First-principles data

* dichloro(tetramethylethylenediamine)cobalt adsorbed on hydroxylated α-Al2O3(0001), with 15.3 bridging OH per nm², coverage 0.73 per nm², intact: rev-vdW-DF2//r²SCAN+rVV10 (remark: not checked against measurements) adsorption energy E_ads (negative = exothermic) -0.98 eV
* pair of neutral S and La atoms in vacuum, lowest state found, head-on (180° c.m. scattering), c.m. energies: scalar-relativistic CCSD(T) (remark: not checked against measurements) internuclear separation at closest approach for E = 1000 eV 0.583 Å